Simulation summary

formula & case & theory & remark & product desorption energy [eV] \\
\hline
H-terminated Si(100)-(2×1) with one H per dimer atom & reaction Si-H* + Hf(MeCp)2Me(OMe) → Si-Hf(MeCp)2(OMe)* + CH4 (ligand exchange on a hydrogen-ended surface), 1.18 nm² surface cell & RPBE//r²SCAN+rVV10 & not checked against measurements; includes a rearrangement after desorption & -0.99 \\